First-principles data

Li6I5Br (C2/m) by r2SCAN+rVV10 shifted to the HSE06 gap → E_onset (direct absorption, α = 1/μm) 5.41 eV, theoretical E_onset − Eg 0.27 eV, E_onset (direct absorption, α = 10/μm) 5.85 eV, coefficient of direct absorption for 589 nm light 0.00 per μm, ideal solar conversion efficiency of a 0.5 micron thick PV cell without phonon-assisted absorption 0.0 %
Na₂MnGeF₆ (R3) by r2SCAN+U shifted to the HSE06 gap → E_onset (direct absorption, α = 1/μm) 5.21 eV, theoretical E_onset − Eg 0.66 eV, E_onset (direct absorption, α = 10/μm) 5.50 eV, coefficient of direct absorption for 589 nm light 0.00 per μm, ideal solar conversion efficiency of a 0.5 micron thick PV cell without phonon-assisted absorption 0.0 %
Cs₂Zn₂Si₈O₁₉ (C2) by r2SCAN shifted to the HSE06 gap → E_onset (direct absorption, α = 1/μm) 6.56 eV, theoretical E_onset − Eg 0.29 eV, E_onset (direct absorption, α = 10/μm) 8.29 eV, coefficient of direct absorption for 589 nm light 0.00 per μm, ideal solar conversion efficiency of a 0.5 micron thick PV cell without phonon-assisted absorption 0.0 %
BaLaAlO₄ (P2₁2₁2₁) by r2SCAN shifted to the HSE06 gap → E_onset (direct absorption, α = 1/μm) 6.26 eV, theoretical E_onset − Eg 0.19 eV, E_onset (direct absorption, α = 10/μm) 6.50 eV, coefficient of direct absorption for 589 nm light 0.00 per μm, ideal solar conversion efficiency of a 0.5 micron thick PV cell without phonon-assisted absorption 0.0 %
MgPSe2S (C2/m) by r2SCAN+rVV10 shifted to the HSE06 gap → E_onset (direct absorption, α = 1/μm) 3.62 eV, theoretical E_onset − Eg 0.48 eV, E_onset (direct absorption, α = 10/μm) 4.04 eV, coefficient of direct absorption for 589 nm light 0.00 per μm, ideal solar conversion efficiency of a 0.5 micron thick PV cell without phonon-assisted absorption 1.2 %
C₆H₃Cl₂OTl (P2₁/c) by r2SCAN+rVV10 shifted to the HSE06 gap → E_onset (direct absorption, α = 1/μm) 3.93 eV, theoretical E_onset − Eg 0.15 eV, E_onset (direct absorption, α = 10/μm) 4.09 eV, coefficient of direct absorption for 589 nm light 0.00 per μm, ideal solar conversion efficiency of a 0.5 micron thick PV cell without phonon-assisted absorption 0.1 %
SnNbF₇ (P2₁/m) by r2SCAN+rVV10 shifted to the HSE06 gap → E_onset (direct absorption, α = 1/μm) 4.48 eV, theoretical E_onset − Eg 0.06 eV, E_onset (direct absorption, α = 10/μm) 4.54 eV, coefficient of direct absorption for 589 nm light 0.00 per μm, ideal solar conversion efficiency of a 0.5 micron thick PV cell without phonon-assisted absorption 0.0 %
C₁₈H₂₂N₄O₈ (P1̄) by r2SCAN+rVV10 shifted to the HSE06 gap → E_onset (direct absorption, α = 1/μm) 2.98 eV, theoretical E_onset − Eg 0.21 eV, E_onset (direct absorption, α = 10/μm) 3.47 eV, coefficient of direct absorption for 589 nm light 0.00 per μm, ideal solar conversion efficiency of a 0.5 micron thick PV cell without phonon-assisted absorption 4.4 %
CsRbTl2Br4 (P2/m) by r2SCAN+rVV10 shifted to the HSE06 gap → E_onset (direct absorption, α = 1/μm) 4.37 eV, theoretical E_onset − Eg 0.47 eV, E_onset (direct absorption, α = 10/μm) 4.93 eV, coefficient of direct absorption for 589 nm light 0.00 per μm, ideal solar conversion efficiency of a 0.5 micron thick PV cell without phonon-assisted absorption 0.0 %
alumotantite (aluminum tantalate) by r2SCAN shifted to the HSE06 gap → E_onset (direct absorption, α = 1/μm) 5.19 eV, theoretical E_onset − Eg 0.19 eV, E_onset (direct absorption, α = 10/μm) 5.43 eV, coefficient of direct absorption for 589 nm light 0.00 per μm, ideal solar conversion efficiency of a 0.5 micron thick PV cell without phonon-assisted absorption 0.0 %
Na₂LiNpBr₆ (R3) by r2SCAN+rVV10 shifted to the HSE06 gap → E_onset (direct absorption, α = 1/μm) 4.91 eV, theoretical E_onset − Eg 1.17 eV, E_onset (direct absorption, α = 10/μm) 5.05 eV, coefficient of direct absorption for 589 nm light 0.00 per μm, ideal solar conversion efficiency of a 0.5 micron thick PV cell without phonon-assisted absorption 0.1 %
Cs₃KAu₂H₆ (P3̄m1) by r2SCAN+rVV10 shifted to the HSE06 gap → E_onset (direct absorption, α = 1/μm) 3.20 eV, theoretical E_onset − Eg 0.37 eV, E_onset (direct absorption, α = 10/μm) 3.44 eV, coefficient of direct absorption for 589 nm light 0.00 per μm, ideal solar conversion efficiency of a 0.5 micron thick PV cell without phonon-assisted absorption 2.6 %
RbGa₂P₅O₁₆ (Pc) by r2SCAN shifted to the HSE06 gap → E_onset (direct absorption, α = 1/μm) 7.66 eV, theoretical E_onset − Eg 0.96 eV, E_onset (direct absorption, α = 10/μm) 8.48 eV, coefficient of direct absorption for 589 nm light 0.00 per μm, ideal solar conversion efficiency of a 0.5 micron thick PV cell without phonon-assisted absorption 0.0 %
Fr₅HBr₄ (I4/mmm) by r2SCAN+rVV10 shifted to the HSE06 gap → E_onset (direct absorption, α = 1/μm) 3.66 eV, theoretical E_onset − Eg 0.31 eV, E_onset (direct absorption, α = 10/μm) 4.64 eV, coefficient of direct absorption for 589 nm light 0.00 per μm, ideal solar conversion efficiency of a 0.5 micron thick PV cell without phonon-assisted absorption 0.6 %
NaTlGa₂Cl₈ (R3̄) by r2SCAN+rVV10 shifted to the HSE06 gap → E_onset (direct absorption, α = 1/μm) 6.26 eV, theoretical E_onset − Eg 0.05 eV, E_onset (direct absorption, α = 10/μm) 6.46 eV, coefficient of direct absorption for 589 nm light 0.00 per μm, ideal solar conversion efficiency of a 0.5 micron thick PV cell without phonon-assisted absorption 0.0 %
Gd2WO6 (C2/c) by r2SCAN shifted to the HSE06 gap → E_onset (direct absorption, α = 1/μm) 4.60 eV, theoretical E_onset − Eg 0.49 eV, E_onset (direct absorption, α = 10/μm) 5.09 eV, coefficient of direct absorption for 589 nm light 0.00 per μm, ideal solar conversion efficiency of a 0.5 micron thick PV cell without phonon-assisted absorption 0.0 %